First-principles data

Crystal  Space group  Theory  Volume [Å3/atom]
monoclinic GdTbCl6  No. 5  r2SCAN+rVV10  30.5
tetragonal RaGdFe2O5  No. 123  r2SCAN+U  13.3
tetragonal NaLa5Se8  No. 82  r2SCAN+rVV10  26.5
monoclinic La3Rh4Ga4  No. 12  r2SCAN  20.9